We ran r2SCAN meta-GGA on an In atom (bonded to 7 O; 3.81 Å from the defect) at an O vacancy holding one H (charge -1; as H on metal; the missing O was bonded to 4 In; nearest metals In at 1.8 Å, In at 1.9 Å, In at 2.1 Å, In at 2.8 Å and Ga at 3.7 Å) in non-crystalline In–Ga–Zn oxide with [In]:[Ga]:[Zn] = 5:1:3 (remark: not checked against measurements; a learned potential made the glass; it may ionize in a larger cell; metals trap two of the electrons, and in HSE06 such forms are almost never as stable as charge +1; without the cell's charged background, about 0.2 eV higher per unit of positive charge; with the core hole its sign may differ) and found that its In 1s XPS binding energy shift (initial-state approximation) referenced to the mean of all In sites in the defect-free film is 0.12 eV and its initial-state ΔBE(In 1s) vs. the same atom without the defect is 0.04 eV.